[r2SCAN+rVV10] AgCuGa2Te2Se2 [C2, #5], T = 300 K: median mean free path of heat-carrying phonons = 60 nm, thermal-conductivity-weighted median phonon group velocity = 1.8 km s⁻¹, median phonon lifetime (heat-carrying modes) = 29 ps
[r²SCAN] Pb2Cu(BO3)2 [P21/c], at 300 K: median mean free path of heat-carrying phonons = 18 nm, thermal-conductivity-weighted median phonon group velocity = 1.7 km s⁻¹, median phonon lifetime (heat-carrying modes) = 9.7 ps
[r2SCAN+rVV10] InSe3 [P1], at 300 K: median mean free path of heat-carrying phonons = 14 nm, thermal-conductivity-weighted median phonon group velocity = 1.5 km s⁻¹, median phonon lifetime (heat-carrying modes) = 8.6 ps
[r²SCAN] antifluorite Mg2Ge [Fm-3m], at 300 K: median mean free path of heat-carrying phonons = 14 nm, thermal-conductivity-weighted median phonon group velocity = 2.8 km s⁻¹, median phonon lifetime (heat-carrying modes) = 5.1 ps
[r²SCAN] In5GaS8 [I-4, #82], T = 300 K: median mean free path of heat-carrying phonons = 3.4 nm, thermal-conductivity-weighted median phonon group velocity = 1.5 km s⁻¹, median phonon lifetime (heat-carrying modes) = 2.3 ps
[r²SCAN] Li2W2O7 [P-1, #2], T = 300 K: median mean free path of heat-carrying phonons = 53 nm, thermal-conductivity-weighted median phonon group velocity = 2.3 km s⁻¹, median phonon lifetime (heat-carrying modes) = 21 ps
[r²SCAN] CuCrHfS4 [Cm, #8], T = 300 K: median mean free path of heat-carrying phonons = 84 nm, thermal-conductivity-weighted median phonon group velocity = 2.6 km s⁻¹, median phonon lifetime (heat-carrying modes) = 29 ps
[r²SCAN] Cu3NbSe2S2 [Cmm2], at 600 K: median mean free path of heat-carrying phonons = 36 nm, thermal-conductivity-weighted median phonon group velocity = 2.1 km s⁻¹, median phonon lifetime (heat-carrying modes) = 15 ps
[r2SCAN+rVV10] CaAs [P-62m, #189], T = 600 K: median mean free path of heat-carrying phonons = 20 nm, thermal-conductivity-weighted median phonon group velocity = 2.8 km s⁻¹, median phonon lifetime (heat-carrying modes) = 5.8 ps
[r2SCAN+U] GaCrMoO6 [P42nm, #102], T = 600 K: median mean free path of heat-carrying phonons = 13 nm, thermal-conductivity-weighted median phonon group velocity = 4.1 km s⁻¹, median phonon lifetime (heat-carrying modes) = 2.1 ps
[r²SCAN] FeRuTe4 [P2/m], at 600 K: median mean free path of heat-carrying phonons = 37 nm, thermal-conductivity-weighted median phonon group velocity = 2.5 km s⁻¹, median phonon lifetime (heat-carrying modes) = 15 ps
[r2SCAN+rVV10] Ba3SiS5 [I4/mcm, #140], T = 300 K: median mean free path of heat-carrying phonons = 10 nm, thermal-conductivity-weighted median phonon group velocity = 2.1 km s⁻¹, median phonon lifetime (heat-carrying modes) = 4.3 ps
[r²SCAN] CsTe2O6 [R-3m, #166], T = 600 K: median mean free path of heat-carrying phonons = 3.8 nm, thermal-conductivity-weighted median phonon group velocity = 2.5 km s⁻¹, median phonon lifetime (heat-carrying modes) = 1.6 ps
[r2SCAN+U] NiSnO3 [R-3, #148], T = 600 K: median mean free path of heat-carrying phonons = 44 nm, thermal-conductivity-weighted median phonon group velocity = 3.4 km s⁻¹, median phonon lifetime (heat-carrying modes) = 9.8 ps
[r²SCAN] Sc6WO12 [R-3, #148], T = 600 K: median mean free path of heat-carrying phonons = 23 nm, thermal-conductivity-weighted median phonon group velocity = 3.9 km s⁻¹, median phonon lifetime (heat-carrying modes) = 4.1 ps
[r2SCAN+rVV10] NaSnN [P63mc, #186], T = 600 K: median mean free path of heat-carrying phonons = 20 nm, thermal-conductivity-weighted median phonon group velocity = 2.8 km s⁻¹, median phonon lifetime (heat-carrying modes) = 6.1 ps
[r²SCAN] MgMnCr4Se8 [F-43m, #216], T = 600 K: median mean free path of heat-carrying phonons = 52 nm, thermal-conductivity-weighted median phonon group velocity = 2.4 km s⁻¹, median phonon lifetime (heat-carrying modes) = 21 ps
[r²SCAN] Sr2ScAlO5 [Ima2, #46], T = 300 K: median mean free path of heat-carrying phonons = 8.5 nm, thermal-conductivity-weighted median phonon group velocity = 3.1 km s⁻¹, median phonon lifetime (heat-carrying modes) = 3.1 ps
[r2SCAN+rVV10] Cd4Se3S [Pmn21, #31], T = 300 K: median mean free path of heat-carrying phonons = 130 nm, thermal-conductivity-weighted median phonon group velocity = 1.5 km s⁻¹, median phonon lifetime (heat-carrying modes) = 85 ps
[r²SCAN] Y3NS3 [Pnma, #62], T = 600 K: median mean free path of heat-carrying phonons = 9.4 nm, thermal-conductivity-weighted median phonon group velocity = 2.5 km s⁻¹, median phonon lifetime (heat-carrying modes) = 3.4 ps
[r²SCAN] Ba3Sc2O6 [I4/mmm, #139], T = 600 K: median mean free path of heat-carrying phonons = 7.1 nm, thermal-conductivity-weighted median phonon group velocity = 2.7 km s⁻¹, median phonon lifetime (heat-carrying modes) = 3.0 ps
[r²SCAN] Li2PdO2 [Immm, #71], T = 300 K: median mean free path of heat-carrying phonons = 44 nm, thermal-conductivity-weighted median phonon group velocity = 3.4 km s⁻¹, median phonon lifetime (heat-carrying modes) = 13 ps
[r²SCAN] six-layer hexagonal BaRuO3, T = 300 K: median mean free path of heat-carrying phonons = 17 nm, thermal-conductivity-weighted median phonon group velocity = 2.7 km s⁻¹, median phonon lifetime (heat-carrying modes) = 6.1 ps
[r²SCAN] sulvanite Cu3VS4, T = 300 K: median mean free path of heat-carrying phonons = 120 nm, thermal-conductivity-weighted median phonon group velocity = 2.3 km s⁻¹, median phonon lifetime (heat-carrying modes) = 49 ps